First-principles data

## α-cristobalite SiO2(101) with 4.9 single silanols per nm², band of the Si-O stretch of O bonded to Hf and Si (mixed with the Hf-O stretch of O bonded to Hf and Si; one mode per cell) at the reacting site before the step O-HfCl3* + H2O2 → O-HfCl2(OOH)* + HCl (earlier: HfCl4 binds at O-H and loses Cl as HCl), 1.6 nm² cell
DFT-PBEsol results
remark: not checked against measurements; rough, from few k-points
in-plane infrared intensity I_x + I_y per cell: 270 km/mol

## Si(111) with a full monolayer of OH groups in on-top sites, band of the symmetric Si-C stretch of CH3 bonded to Si (mixed with the symmetric Si-O stretch of O bonded to two Si; one mode per cell) at the reacting site after the step O-H* + SiMe3(NMe2) → O-SiMe3* + HNMe2, supercell cross-section 1.2 nm²
rev-vdW-DF2 results
remark: not checked against measurements; an idealized termination; the product may have lower forms
IR intensity per cell from the dynamic dipole normal to the surface: 1.7 km/mol